Within HSE06, interstitial Si in Ge4SeS3 (P-1) (an ordered alloy, with the pure elements as reservoirs) (remark: a lower state may be missing; not checked against measurements) is found to have a formation energy ΔEf with the Fermi level at the center of the bandgap of 2.13 eV, a favored charge state for the Fermi level at the gap center of 2 e, a charge-state +4 formation energy (EF at the VB maximum) of 0.14 eV, a charge-state +2 formation energy (EF at the VB maximum) of 0.50 eV and a charge-state -2 formation energy (EF at the VB maximum) of 3.84 eV.
Within r2SCAN, a Co atom occupying an Ir lattice site (Co_Ir) in iridium monosilicide (IrSi) (Pnma) (remark: not checked against measurements) is found to have a dissolution energy of Co with elemental bulk Co and Ir as reference states of 0.58 eV.
Within r2SCAN on r2SCAN+rVV10 geometries, a C atom (in C4F3; bonded to F and C, and to O of the surface; C-F 1.33 Å, C-C 1.46 Å, C-surface O 1.21 Å) of reacted hexafluorobutadiene (split into 3 × F (on La) and C4F3 (on La and O)) on unfunctionalized (0001) face of hexagonal La2O3 (surface concentration Γ = 0.83 nm⁻²) (remark: other products may be lower) is found to have an initial-state Bader charge of C (no core hole) of 1.60 e.
Within ωB97M-V/SMD//B3LYP-D4, transition state 2 for oxidative attack of aqueous H2O2 on the Al-P bond of the AlP model cluster Al(OH)2(H2O)-PH2 (3 further explicit waters, etchant at 1 mol/L, multistep oxidation; at this point: Al-O forms) is found to have a Wiberg bond index (WBI) for the Al-P bond to the departing group of 0.53, an IAO partial charge of the central Al of 1.39 e, an IAO charge on the leaving P of 0.24 e and an Al-O Wiberg bond order (forming bond) of 0.11.
Nb on W's site beside P on Se's site in free-standing monolayer 2H-WSe2 was studied in HSE06 (remark: such sites, shapes and spins missed their lab check), where its nearest-neighbour P–W distance in charge state -2 equals 2.44 Å and its Bader charge of the P atom in charge state -2 equals -0.72 e.
Sn on As's site in Al8SbAs7 (F-43m) (an ordered alloy, on the 24g site with 4 Al neighbours at a mean 2.47 Å) was studied in r2SCAN with HSE06 band edges (remark: this method missed its lab check), where its trap level Et − Ev (-1/0) equals 0.85 eV and its trap depth Ec − Et (-1/0) equals 0.80 eV.
Within DD-r2SCAN, a Sr atom occupying a La lattice site (Sr_La) in rhombohedral lanthanum aluminate (R-3c) (N↑ − N↓ equivalent to 1 μB at q = 0 and 0 μB at q = -1) (remark: such values missed their lab check) is found to have a vertical emission energy for radiative electron capture at charge state 0 of 4.45 eV and a vertical photoionisation energy for hole release from charge state 0 of 1.80 eV.
Within r2SCAN+rVV10 with HSE06 band edges + a hydrogenic model with r2SCAN's band mass, Be on Al's site in In3AlAs4 (P-43m) (an ordered alloy) (remark: spin-orbit coupling matters here, and is left out; this method missed its lab check) is found to have a trap level Et − Ev (-1/0) of 0.04 eV and a trap depth Ec − Et (-1/0) of 0.99 eV.
Within LC-ωPBE-D3(BJ)/SMD//B3LYP-D4, the aqueous oxidation of the Si-Si bond of SiF3-SiH2CH3 (a cluster model of carbon-doped silicon) by H2O2 (with 3 extra water molecules treated explicitly, 1 mol L⁻¹ etchant, oxidation via a multistep mechanism) (remark: this method missed its lab check) is found to have a Gibbs free energy barrier at 25 °C (largest rise from the reactants or any preceding minimum) of 86.9 kJ/mol and a per-bond log10 TST rate (rate in s⁻¹) for 1 M etchant at T = 25 °C of -2.4.
A Nb atom occupying an In lattice site (Nb_In) in ordered In0.5Al0.5P (P-4m2) was studied in DD-RSH-CAM, where its lowest stable charge state equals -1 e.
Within PBEsol, the band of the Hf-O stretch of OH bonded to Hf (one mode per cell) at the reacting site before the step Hf-O-H* + Ti(OMe)4 → Hf-O-Ti(OMe)3* + MeOH (earlier: HfCl4 binds at O-H and loses Cl as HCl, then H2O replaces the grafted group's Cl with OH, releasing HCl (three times)) on OH-terminated α-cristobalite SiO2(101) with 4.9 single Si-OH groups per nm² (1.6 nm² surface cell) (remark: such values missed their lab check in r2SCAN+rVV10; less sure, as it couples to atoms that were held) is found to have a harmonic vibrational frequency of 700 cm-1.
Within RPBE//rev-vdW-DF2, MoF3 adsorbed on Si-terminated Mo3Si(110) precovered with 17.7 Si per nm² (1.35 nm² cell) (remark: the same calculation in rev-vdW-DF2 missed its lab check on clean surfaces; an adsorbed state may be short-lived; the search may have missed a lower arrangement of the layer) is found to have a ΔE_ads (negative for stable adsorption) of -1.98 eV and a change in E_ads with respect to the pristine surface (positive = less strongly bound) of 0.62 eV.
A free-standing [010] NW (diameter 0.79 nm) of Ru2Si (Pnma) (15 atoms/cell, cell formula Ru10Si5) was studied in r2SCAN (remark: magnetic here, unlike the bulk, perhaps spuriously; functionals differ widely on its moments), where its highest atom-resolved magnetic moment equals 1.51 μ_B, its minimum local magnetic moment (negative if antiparallel to the largest) equals -0.24 μ_B and its sum of local magnetic moments per 15-atom cell equals 4.69 μ_B.
Within RPBE-D3//r2SCAN+rVV10, acetic acid adsorbed on bare Si(111), with adatoms and rest atoms (2×2) (coverage 0.65 per nm², intact) (remark: the same calculation in r2SCAN+rVV10 missed its lab check; at best metastable, as a reacted form is lower in r2SCAN+rVV10; a bond of the surface opens) is found to have a binding energy to the surface (negative if bound) of -0.62 eV.
Within HSE06 on r2SCAN geometries, a Zn atom (neighbours O at 1.88, 1.92 and 1.93 Å; nearest metal Zn at 2.80 Å; 2.32 Å from the defect) at an O vacancy with one H 4.2 Å away (charge 0; as H on metal; the missing O was bonded to 2 In and 1 Ga; the metals nearest to the vacant site are Ga at 1.9 Å, Zn at 1.9 Å, Zn at 2.3 Å, In at 3.1 Å and Ga at 3.8 Å) in non-crystalline In–Ga–Zn oxide with [In]:[Ga]:[Zn] = 1:3:2 (remark: a learned potential made the glass; this form is never the stable one in HSE06) is found to have a s-like net spin within the atom's PAW radius of 0.004 electrons, a p-orbital spin population in the atom's PAW sphere of 0.008 electrons and a local d spin magnetization in the PAW sphere of 0.005 electrons.
Within RPBE on r2SCAN geometries, a Pd atom occupying an Al lattice site (Pd_Al) in platinum dialuminide (PtAl2) (Fm-3m) (remark: not checked against measurements) is found to have a dissolution energy of Pd with elemental bulk Pd and Al as reference states of 0.88 eV.
An O atom (bonded to 4 In at 2.13 to 2.33 Å) in amorphous In-Zn oxide (In:Zn = 5:1) (defect-free, quenched sample 6) was studied in HSE06 on r2SCAN geometries (remark: such values missed their lab check; a learned potential made the glass), where its C_Q(¹⁷O) equals 2.10 MHz.
Within HSE06 ΔSCF on r2SCAN geometries, Al on Mg's site next to F on O's site in MgO (Fm-3m) (charge 0, atom: F with 5 Mg at 1.81 to 2.36 Å, part of the defect) (remark: such values missed their lab check, which had only other elements) is found to have a F 1s core-level binding energy shift relative to substitutional F on the O site in charge state +1 of -2.37 eV.
Within PBE0-D3(BJ)/SMD//B3LYP-D4, F⁻-mediated splitting of Si(OSiH3)F2-OSiH3 (SiO2 model cluster) at its Si–O bond under aqueous conditions (no added explicit water, 1 mol L⁻¹ etchant, associative reaction path) (remark: this method missed its lab check; no saddle was found, so a constrained structure stands in for it; in ωB97M-V/SMD it lies below a neighboring minimum, so is no barrier from that side; with so few waters the separated reactants lie too high, so the etchant seems too reactive) is found to have a Gibbs energy of the Si–O cleavage transition state (TS2) at 25 °C measured from the reactants at infinite separation of 30.0 kJ/mol.
the elementary step MoBr4* → MoBr3* + Br* on NH-covered Mo(110) with 10.7 preadsorbed NH per nm² (supercell area of 1.12 nm²) was studied in r2SCAN+rVV10//rev-vdW-DF2 (remark: the same calculation in rev-vdW-DF2 missed its lab check on clean surfaces' barriers; the clean surface's value is doubtful; the top lies below the separated reactants or products), where its transition-state energy relative to that on the clean surface, both referenced to the gas phase equals 3.48 eV.
interstitial H near the interface of amorphous Al2O3 on SnO(001) (0.2 Å into the SnO layer from interface 1, coordination 1 O (q = +1) and 1 Sn (q = -1)) was studied in r2SCAN+rVV10 (remark: one site in one model; shallow levels aren't counted), where its stable charge state for EF from EV to EC in SnO equals 1 e.
gaseous BCpCl2 (name: dichloro(cyclopentadienyl)borane) was studied in G0W0@ωB97X-D3(BJ)//ωB97X-D3(BJ), where its electron binding energy of occupied level 1, numbered downward from the highest with degenerate levels taken together equals 8.8 eV, its electron binding energy of occupied level 2, numbered downward from the highest with degenerate levels taken together equals 10.7 eV, its electron binding energy of occupied level 3, numbered downward from the highest with degenerate levels taken together equals 11.6 eV, its electron binding energy of occupied level 4, numbered downward from the highest with degenerate levels taken together equals 12.0 eV, its electron binding energy of occupied level 5, numbered downward from the highest with degenerate levels taken together equals 12.7 eV and its electron binding energy of occupied level 6, numbered downward from the highest with degenerate levels taken together equals 13.2 eV.
Within HSE06 (partly with r2SCAN force constants) + T-matrix and Boltzmann transport, a C atom occupying a N lattice site (C_N) in β-silicon nitride (2c site of nitrogen (threefold axis), +1 charge state, off-site relaxed C, no scattering by free carriers, 1·10²⁰ defects per cm³) (remark: the same calculation in r2SCAN missed its lab check on dopants that give free carriers; the defect's scattering is probably a little low; this method makes the pure crystal's conductivity far too high) is found to have an in-plane (⊥ c) lattice thermal conductivity at 300 K of 105 W m⁻¹ K⁻¹ and a κL ∥ c at 300 K of 209 W m⁻¹ K⁻¹.
The reaction Zr* + 4 F* + 3 SiBr4(g) → Zr vacancy + ZrFBr3(g) + 3 SiFBr3(g) at a top Zr atom (originally bonded to 6 F) on amorphous ZrF4 (1.39 nm² cell) was studied in HSE06-D3(BJ)//r2SCAN+rVV10 (remark: r2SCAN+rVV10 missed its lab check on which materials etch; one site of one small amorphous model), where its overall reaction energy per removed atom equals 1.85 eV.